Calculated properties

| compound | symmetry | case | functional | remark | surface energy σ [J/m^2] |
|---|---|---|---|---|---|
| hexagonal MoCrRh<sub>6</sub> | P-6m2, #187 | (10-10)-oriented surface | r²SCAN+rVV10 | - | 2.89 |
| orthorhombic Sr<sub>2</sub>RhO<sub>5</sub> | P2<sub>1</sub>2<sub>1</sub>2<sub>1</sub>, #19 | (103)-oriented surface | r2SCAN meta-GGA | may be polar | 0.79 |